Computed values

Formula, Space group, System, Method, Gold quadrupole splitting Δ [mm/s], V_zz at the Au nucleus [×10²¹ V/m²], Au quadrupolar asymmetry parameter η_Q
AuGeAs, C2, 197Au Mössbauer parameters, r²SCAN, 4.58, 43.1, 0.13